| formula | symmetry | theory | DOS at E_F [per eV per atom] |
|---|---|---|---|
| Sn3SbSe6 | P21/m | r2SCAN+rVV10 | 0.26 |
| BaLaCl4 | C2/c | r2SCAN+rVV10 | 0.083 |